DFT results

Q: What does DFT-r2SCAN give for Ge1 Ni4 Si1 in Pmn21?
A: The near-Fermi-level density of states (DOS, window half-width ≈ 0.4 eV) is 0.416 states/eV per atom.

Q: What does DFT-PBE give for the (100) surface of ZrCuSiAs in P4/nmm (3.6 Å film)?
A: The WF is 4.7 eV.

Q: What does DFT-PBEsol give for tetragonal barium titanate in P4mm?
A: The relative permittivity εr (electronic contribution, averaged over directions) is 6.201 and the mean long-wavelength refractive index is 2.490.
As measured, it has an electronic permittivity of 5.8 (square of refractive index) and a refractive index of 2.4 (average).

Q: What does DFT-PBEsol give for a (1 0 0)-oriented Mg5 O6 Zn1 surface in C2/m (film 6.3 angstroms in thickness)?
A: The valence band maximum below the vacuum level is 5.1 eV.